{"formula": "CoSi2(111) without adsorbates, its outer trilayer consisting of one Co plane between two Si planes", "case": "O atom (in OH; bonded to H, and to Si of the surface; accepting an H bond from O) of reacted H2O2 (split into OH (on Si) and OH (on Co and Si)), adsorbed at a surface density of 0.91 × 10¹⁴ per cm²", "xc": "RPBE ΔSCF on r2SCAN+rVV10 geometries", "remark": "not checked against measurements; other products may be lower", "core-level O 1s binding-energy shift (relative to O bonded to H and O in gaseous H2O2, after adding the adsorbate-free surface's work function) [eV]": -4.21}
{"formula": "monoclinic ZrO2", "sg": "P21/c", "case": "Ge on Zr's site, charge 0, atom: O with 1 Ge at 1.86 Å and 2 Zr at 2.08 to 2.19 Å, 1.9 Å from the defect", "xc": "r2SCAN ΔSCF", "remark": "such values missed their lab check", "core-level O 1s binding-energy shift (relative to the same site in the perfect crystal) [eV]": 0.27, "core-level O 1s binding-energy shift (relative to the mean over O's sites in the perfect crystal) [eV]": 0.04, "initial-state part of the O 1s shift (relative to the same site in the perfect crystal) [eV]": 0.22, "final-state (screening) part of the O 1s shift (relative to the same site in the perfect crystal) [eV]": 0.05}
{"formula": "bare amorphous InGaZnO4 substrate", "case": "O atom (bonded to C) of intact adsorbed CO, adsorbed at a surface density of 0.86 × 10¹⁴ per cm²", "xc": "HSE06 ΔSCF on r2SCAN+rVV10 geometries", "remark": "not checked against measurements; one small patch, and a learned potential made the glass; a bond of the surface opens", "core-level O 1s binding-energy shift (relative to O bonded to C in gaseous CO) [eV]": -6.09}
{"formula": "amorphous indium gallium zinc oxide with an atomic ratio of In:Ga:Zn = 1:3:2", "case": "O atom (of a hydroxyl; neighbours Ga at 1.94 Å (which has 5 O), Ga at 2.00 Å (5 O); H at 0.971 Å; 0.97 Å from the defect) at an O vacancy holding two H (charge +2; as one H on metal and a hydroxyl; the missing O was bonded to 1 In, 1 Ga and 2 Zn; nearest metals Ga at 1.7 Å, Zn at 2.1 Å, Zn at 2.3 Å, In at 2.8 Å and Ga at 3.5 Å)", "xc": "r2SCAN ΔSCF", "remark": "a learned potential made the glass; without the cell's charged background, about 0.2 eV higher per unit of positive charge", "core-level O 1s binding-energy shift (relative to its element's mean in the defect-free film) [eV]": 2.11}